monoclinic WZn6TeN8 (Pm) (-2.4% uniaxial strain parallel to [001]) was studied in HSE06@PBE, where its calculated smallest direct gap equals 2.766 eV.
Within SevenNet-0 (machine-learned potential), tetragonal CuAl2Mo2 (I4mm) (remark: doubtful: it relaxed to a cell whose proportions differ from the given one's by over 8%) is found to have a cell volume per atom of 15 Å³/atom.
Within MS2, wurtzite HgTe (P63mc) (at 0.5 GPa) is found to have an enthalpy difference with respect to the P3221 structure of -20.41 meV atom⁻¹.
trigonal AlLaO3 (P3m1) was studied in DFT-PBE, where its lowest ω_opt(Γ) (< 0 if imaginary) equals 108.0 cm^-1, its orientationally averaged electronic relative permittivity ε_r,∞ equals 4.483, its long-wavelength index of refraction (isotropic average) equals 2.117 and its signed birefringence (n_ε − n_ω) equals -0.112. Experiment gives AlLaO3 (phase not stated) an electronic permittivity of 4 and a refractive index of 4.98 (at 299792 nm, at 1 THz).